DFT results

MnZnS2 (P4/mmm, #123), Cu(Mn) center, 1 out of 8
functional: DFT-LDA
substitutional energy: -0.01 eV

Ba2ZrPbO6 (P4/mmm, #123)
functional: SCAN
calculated band-gap energy: 0.77 eV